Si, Te–B complex ($\mathrm{Te_{Si}}$–$\mathrm{B_{Si}}$), charge 0, spin 1/2, about Cs symmetry, nucleus: Si with 4 Si at 2.36 Å, 4.5 Å from the atom with the most spin
functional: r2SCAN on HSE06 geometries
remark: the cell is far too small for this state; sensitive to the k-mesh
Voronoi spin population of the atom: 0.002 electrons

SiH$_2$I$_2$* dissociation to SiHI$_2$* + H* on the Ru/Si termination of CsCl-type RuSi(110), Si-precovered at 14.4 nm⁻², surface cell area 0.97 nm²
functional: rev-vdW-DF2
remark: this method missed its lab check on clean surfaces' barriers; the surface itself rearranges
forward barrier E$_a$,fwd, referenced to the adsorbed reactant: 0.53 eV
reverse barrier referenced to the products adsorbed separately: 1.12 eV
apparent activation barrier, referenced to the gas-phase reactant: -0.02 eV

a-In-Ga-O (cation ratio In:Ga = 2:1), O atom (bonded to 2 In and 1 Ga; 3.87 Å from the defect) at interstitial H (charge +1; as a hydroxyl; nearest metals Ga at 2.4 Å, In at 2.6 Å, Ga at 2.7 Å, In at 2.7 Å and Ga at 2.8 Å)
functional: r2SCAN meta-GGA
remark: such values missed their lab check; a learned potential made the glass
¹⁷O C_Q: 5.68 MHz
electric field gradient asymmetry parameter: 0.12

h-BN, N–N complex ($\mathrm{N_{B}}$–$\mathrm{N_{B}}$), at the measured lattice, charge -1, spin 1/2, about C1 symmetry, nucleus: B with 3 N at 1.45 to 1.48 Å, 2.49 Å from the atom with the most spin
functional: HSE06 hybrid DFT
remark: a lower, rearranged state exists; in a test radical the isotropic part was over 25% off the all-electron value
smallest-magnitude principal value of the ¹¹B hyperfine tensor: 6.72 MHz
intermediate-magnitude principal value of A(¹¹B): 9.30 MHz
largest-magnitude principal value of the ¹¹B hyperfine tensor: 14.9 MHz
core polarisation term of the ¹¹B isotropic HFCC: -3.56 MHz

zinc indium gallium oxide (ZnInGaO$_4$) (space group R3m, #160), Sb incorporated on the Zn sublattice, ordered model, q = +1, n$_{def}$ = 1×10²⁰ cm⁻³, without phonon-carrier scattering
functional: r2SCAN + T-matrix and Boltzmann transport
remark: this method missed its lab check on dopants that give free carriers; the real, disordered material conducts heat much less well
mean phonon-defect scattering rate at 1.5 THz (mass perturbation only): 0.60 ns⁻¹

RuTi (space group Pm-3m), Cd on Ru's site
functional: PBEsol on r2SCAN geometries
remark: not checked against measurements
dissolution energy of Cd with elemental bulk Cd and Ru as reference states: 2.45 eV

amorphous In-Ga-Zn oxide (In:Ga:Zn = 1:4:1), Ga atom (bonded to 4 O; 3.58 Å from the defect) (the lower in coupling of 2 such) at an O vacancy (charge +2; the missing O was bonded to 2 Ga and 2 Zn; nearest metals Ga at 2.0 Å, Zn at 2.4 Å, Ga at 2.8 Å, Zn at 2.9 Å and Zn at 3.3 Å)
functional: HSE06 on r2SCAN geometries
remark: such values missed their lab check; a learned potential made the glass
NQCC C_Q for Ga-71: 17.6 MHz

Y,Mo-codoped polar orthorhombic HfO$_2$ (Pca2₁) with 6.25% Y and 3.12% Mo on the cation sites, stress-free, one Hf$_{29}$Y$_2$MoO$_{64}$ SQS, homogeneous ferroelectric reversal along the tetragonal-mediated path
functional: r2SCAN+rVV10
saddle-point volume per cation site: 33.59 Å^3
computed energy band gap (at the transition state): 2.48 eV

OH⁻ attack on a Ge(OH)F$_2$-SiH$_3$ cluster representing SiGe with Ge–Si bond rupture in aqueous medium, explicit solvation by 3 further H2O, 1 mol dm⁻³ etchant, by an associative mechanism
functional: ωB97M-V/C-PCM//B3LYP-D4
remark: this method missed its lab check; ωB97M-V's barriers for Ge and SiGe are far above those from measured etch rates
largest free energy barrier at 25 °C measured from the reactants or any preceding minimum: 145.5 kJ mol⁻¹
log10(k$_{Eyring}$/s⁻¹) per bond at 25 °C with 1 mol/L etchant: -12.7

a-Ga-Zn-O (cation ratio Ga:Zn = 5:1), O atom (bonded to 2 Ga and 2 Zn; 3.61 Å from the defect) at an O vacancy (charge +2; the missing O was bonded to 3 Ga; nearest metals Ga at 2.0 Å, Ga at 2.2 Å, Ga at 2.2 Å, Ga at 3.1 Å and Ga at 3.6 Å)
functional: HSE06 on r2SCAN geometries
remark: such values missed their lab check; a learned potential made the glass
¹⁷O C_Q: -2.77 MHz

molybdenite (MoS$_2$) (space group P6$_3$/mmc, #194), Se–Re complex ($\mathrm{Se_{S}}$–$\mathrm{Re_{Mo}}$), 2H polytype, experimental lattice constants, charge state +1
functional: r2SCAN meta-GGA
remark: such values missed their lab check, which had only other elements
S 2p core-electron binding energy shift ΔCEBE referenced to defect-free bulk (initial-state model, mean of 3 atoms at a distance of 2.5 Å from the defect centre): 0.69 eV
Mo 3d core-electron binding energy shift ΔCEBE referenced to defect-free bulk (initial-state model, mean of 2 atoms at a distance of 2.6 Å from the defect centre): 0.41 eV
initial-state ΔE$_B$(S 2p) w.r.t. perfect crystal (avg. of 2 atoms at r = 3.4 Å from defect center, lower-valued of 2 site types at this r): 0.39 eV
mean S 2p BE shift vs. defect-free bulk in the initial-state approximation (2 atoms 3.4 Å from the defect centre, higher-valued of 2 groups at this distance): 0.67 eV
Mo 3d core-electron binding energy shift ΔCEBE referenced to defect-free bulk (initial-state model, mean of 2 atoms at a distance of 3.4 Å from the defect centre): 0.46 eV
Mo 3d core-electron binding energy shift ΔCEBE referenced to defect-free bulk (initial-state model, mean of 2 atoms at a distance of 4.1 Å from the defect centre): 0.45 eV

α-quartz SiO$_2$(10$\bar{1}$0) with 7.6 vicinal silanols per 100 Å², etch step (*O)3SiF + HF(g) → (*O)2SiF2 + *OH (HF breaking the Si-O back bond, with a neighbouring group of the surface as the proton's relay), 1.31 nm² surface cell
functional: r2SCAN+rVV10
interatomic distance between the newly bonded Si and F atoms in the product: 1.59 angstrom
shorter newly formed O-H bond length in the product: 0.96 angstrom
O-H bond length formed in the reaction, product geometry, longer of two: 0.97 angstrom

substitutional Mo on a top-layer Ti site of the Si/Ti-terminated C54 TiSi$_2$(131) surface, cell edges a₀ < b₀ < c₀
functional: r2SCAN+rVV10 on rescaled rev-vdW-DF2 geometries
remark: the same calculation in rev-vdW-DF2 missed its lab check on pure metals
formation energy of substitutional Mo on the Ti site (referenced to the elemental solids): 0.69 eV
energy of segregation from the corresponding site 4.6 Å deep to this site (negative if favorable): 0.51 eV

sapphire (Al$_2$O$_3$), Nb incorporated on the Al sublattice, defect charge -1, spin magnetic moment 3 μ$_B$
functional: PBEsol (partly with r2SCAN force constants) + T-matrix
remark: not checked against measurements; the defect's scattering is probably a little low; a charged defect's resonance can depend on the cell's size; leaves out scattering by the defect's spin or reorientation
lowest phonon resonance frequency (sharp or broad resonance) in the scattering phase shifts: 4.6 THz

ordered Hf$_{0.5}$Zr$_{0.5}$O$_2$ (space group Pc, #7), N–Mg complex ($\mathrm{N_{O}}$–$\mathrm{Mg_{Hf}}$), polar orthorhombic phase, Hf and Zr in alternate (001) planes, charge +3, at a 3-fold site of O, C1 symmetry, local vibrational mode: the 2nd highest of 3, an asymmetric O-N-O stretch
functional: HSE06 at r2SCAN's lattice
remark: its lab check passed, but had no case like this
harmonic vibrational frequency: 1386 cm⁻¹

isolated slab with 6 metal-atom layers built from bulk P21/c HfO$_2$ in the ($\bar{1}$11) orientation, each face with 2 H$_2$O taken up, 2 Al-for-Hf substitution plus 1 O vacancy per 44 Å² cell, dopants at the surface
functional: one-shot HSE06 on r2SCAN+rVV10 orbitals and geometries
remark: not checked against measurements; includes a lasting rearrangement of the host; sensitive to the arrangement of H; the k-mesh can miss a band edge
ionization energy (IE) on the side nearer the dopant atoms: 6.45 eV
ionisation energy of the far face: 7.27 eV
dopant-side electron affinity: 0.80 eV
electron affinity (E$_{vac}$ − E$_C$), far face: 1.62 eV
computed energy band gap (counting any surface states): 5.65 eV